Task: estimate the WC result for ordered MgS0.5Te0.5 (P3m1).
Answer: calculated minimum direct band gap 1.461 eV

Task: estimate the GW (G₀W₀@r2SCAN) result for SnZnCu2S4 (I-4) (+1% uniaxial deformation along [001]).
Answer: calculated minimum direct band gap 0.854 eV

Q: What does GW (G₀W₀@r2SCAN) give for ScAsSSe3 (P1)?
A: The calculated minimum direct band gap is 1.484 eV.

Q: What does PBEsol0 give for ScAlTa2O8 (Cmmm)?
A: The calculated minimum direct band gap is 4.696 eV.

Task: estimate the PBEsol result for In2KClBr2 (I4/mmm).
Answer: calculated minimum direct band gap 1.345 eV

Task: estimate the r2SCAN+D3(BJ) result for SnNaP (R3m).
Answer: calculated minimum direct band gap 1.657 eV

Task: estimate the PBEsol result for ordered Mg0.8Zn0.2S0.6Se0.4 (R3m).
Answer: calculated minimum direct band gap 2.121 eV

Q: What does PBEsol give for Al3PSb2 (P3m1)?
A: The calculated minimum direct band gap is 0.223 eV.

Task: estimate the r²SCAN result for LaKO2 (R-3m) (under an applied pressure of 7.5 GPa).
Answer: calculated minimum direct band gap 4.043 eV

Q: What does GW (G₀W₀@HSE06) give for BeMg3P2O (P4/mmm)?
A: The calculated minimum direct band gap is 1.305 eV.

Q: What does PBE0 give for ordered Cd0.4Zn0.6O (R3m)?
A: The calculated minimum direct band gap is 2.162 eV.
Measurements on Cd0.4Zn0.6O (alloy, wurtzite, P63mc) find an optical gap of 2.95 eV (direct, electrodeposited polycrystalline film, optical transmission).

Task: estimate the PBEsol result for Al3GaIn2As6 (C222).
Answer: calculated minimum direct band gap 0.776 eV

Task: estimate the HSE06 result for ordered AuInTe0.5Se1.5 (C2).
Answer: calculated minimum direct band gap 0.692 eV

Q: What does TASK give for Ge2Si (P-3m1) (+0.75% biaxial strain parallel to (0001))?
A: The calculated minimum direct band gap is 0.979 eV.

Task: estimate the HSE06 result for ordered Sc0.5In0.5N (Pmma).
Answer: calculated minimum direct band gap 2.176 eV

Q: What does TASK give for As2SSe2 (R-3m) (+1.5% biaxial strain parallel to (0001))?
A: The calculated minimum direct band gap is 0.843 eV.